Simulation summary

polar orthorhombic (Pca21) ZrO2 with Ti on 12.5% of the cation sites, (001) film at +2% biaxial strain, one quasi-random Zr28Ti4O64 cell by r²SCAN+rVV10 (remark: the polar phase is strongly distorted) => average Born effective charge of Ti 5.42 e, average Born effective charge of Zr 5.43 e, average Born effective charge of O -2.71 e
monoclinic (P21/c) ZrO2 with Ti on 6.25% of the cation sites, clamped to the polar phase's (001) plane at -3% biaxial strain, in its own lowest orientation, one quasi-random Zr30Ti2O64 cell by r²SCAN+rVV10 => average Born effective charge of Ti 5.27 e, average Born effective charge of Zr 5.35 e, average Born effective charge of O -2.67 e
polar orthorhombic (Pca21) Hf0.5Zr0.5O2 with Ti on 12.5% of the cation sites, (001) film at 0% biaxial strain, one quasi-random Hf14Zr14Ti4O64 cell by r²SCAN+rVV10 => average Born effective charge of Ti 5.29 e, average Born effective charge of Hf 5.31 e, average Born effective charge of Zr 5.37 e, average Born effective charge of O -2.67 e
polar orthorhombic (Pca21) HfO2 with Ti on 12.5% of the cation sites, (111) film at 0% biaxial strain, one quasi-random Hf28Ti4O64 cell by r²SCAN+rVV10 => average Born effective charge of Ti 5.23 e, average Born effective charge of Hf 5.26 e, average Born effective charge of O -2.63 e